DFT results

scalar-relativistic r2SCAN gives an isolated pair of neutral Zn and Zr atoms (lowest electronic state found, the interaction energy over the bare nuclei's repulsion) (remark: not checked against measurements; r2SCAN's free Zr atom has a configuration that isn't the lowest in CCSD(T)) a Coulomb screening function at an internuclear distance of 1 Å of 0.00744, a Coulomb screening function at an internuclear distance of 1.1 Å of 0.00530, a Coulomb screening function at an internuclear distance of 1.2 Å of 0.00379, a Coulomb screening function at an internuclear distance of 1.3 Å of 0.00272, a Coulomb screening function at an internuclear distance of 1.4 Å of 0.00196 and a Coulomb screening function at an internuclear distance of 1.5 Å of 0.00142.